{"formula": "TaPtSe4", "sg": "P2/m", "xc": "DFT-PBE", "remark": "doubtful: it includes the strain energy of another functional's geometry", "formation enthalpy [eV atom⁻¹]": -0.45}
{"formula": "YHfCoNi", "sg": "Pmc21", "xc": "DFT-PBE", "formation enthalpy [eV atom⁻¹]": -0.31}
{"formula": "Cr3Si-type Nb3Si", "xc": "DFT-r2SCAN", "formation enthalpy [eV atom⁻¹]": -0.41}
{"formula": "Ba2Fe4P3As", "sg": "Amm2", "xc": "DFT-PBE", "formation enthalpy [eV atom⁻¹]": -0.77}
{"formula": "Sn3SiSe8", "sg": "Pmmm", "xc": "DFT-r2SCAN", "remark": "doubtful: it includes the strain energy of another functional's geometry", "formation enthalpy [eV atom⁻¹]": -0.14}
{"formula": "PbTiN2", "sg": "P-6m2", "xc": "SevenNet-l3i5 (machine-learned potential)", "formation enthalpy [eV atom⁻¹]": -0.02}
{"formula": "zincblende GaAs", "xc": "DFT-r2SCAN", "remark": "doubtful: it includes the strain energy of another functional's geometry", "formation enthalpy [eV atom⁻¹]": -0.45, "measured": "formation enthalpy = -71 kJ/mol (298 K)"}
{"formula": "Ti4Co3Ni5Sn4", "sg": "P-43m", "xc": "DFT-r2SCAN", "remark": "doubtful: it includes the strain energy of another functional's geometry", "formation enthalpy [eV atom⁻¹]": -0.35}
{"formula": "Cr4Tl13Si4", "sg": "Imm2", "xc": "DFT-PBE", "formation enthalpy [eV atom⁻¹]": 0.28}
{"formula": "ScPb2NbO6", "sg": "P4/mmm", "xc": "DFT-r2SCAN", "formation enthalpy [eV atom⁻¹]": -2.48}
{"formula": "CdMnTe2", "sg": "P-4m2", "xc": "MACE-MPA-0 (machine-learned potential)", "formation enthalpy [eV atom⁻¹]": -0.32}
{"formula": "SnSi2", "sg": "P3m1", "xc": "MS2", "remark": "doubtful: it includes the strain energy of another functional's geometry", "formation enthalpy [eV atom⁻¹]": 0.20}
{"formula": "LaBiRu2O6", "sg": "P4/mmm", "xc": "DFT-r2SCAN", "remark": "doubtful: it includes the strain energy of another functional's geometry", "formation enthalpy [eV atom⁻¹]": -1.54}
{"formula": "AgCuNiSn", "sg": "F-43m", "xc": "DFT-PBE", "formation enthalpy [eV atom⁻¹]": 0.22}
{"formula": "ZrTi2N3", "sg": "C2/m", "case": "C2/m order", "xc": "DFT (LDA)", "formation enthalpy [eV atom⁻¹]": -2.21}
{"formula": "Ga2AlAs3", "sg": "Cc", "xc": "PET-OMAD-S (machine-learned potential)", "formation enthalpy [eV atom⁻¹]": -0.35}
{"formula": "ZrCrN2", "sg": "P4/mmm", "xc": "MACE-MPA-0 (machine-learned potential)", "formation enthalpy [eV atom⁻¹]": -1.01}
{"formula": "Rb4CoAuC4", "sg": "P-3m1", "xc": "DFT-PBEsol", "remark": "doubtful: it includes the strain energy of another functional's geometry", "formation enthalpy [eV atom⁻¹]": 0.29}
{"formula": "CrSiO4", "sg": "Cmmm", "xc": "DFT-PBEsol", "formation enthalpy [eV atom⁻¹]": -2.36}
{"formula": "BaSrRu2O6", "sg": "P4/mmm", "xc": "DFT-PBE", "formation enthalpy [eV atom⁻¹]": -1.75}
{"formula": "InGaPAs", "sg": "Pmm2", "xc": "DFT-PBEsol", "formation enthalpy [eV atom⁻¹]": -0.26}
{"formula": "Pr2MnN2Cl2", "sg": "I4/mmm", "xc": "MACE-MPA-0 (machine-learned potential)", "formation enthalpy [eV atom⁻¹]": -1.51}
{"formula": "Mg10TlIn", "sg": "C2", "xc": "DFT-PBE", "formation enthalpy [eV atom⁻¹]": -0.03}
{"formula": "ZrSnSe4", "case": "atomically thin sheet", "xc": "PET-OMAD-S (machine-learned potential)", "formation enthalpy [eV atom⁻¹]": -0.78}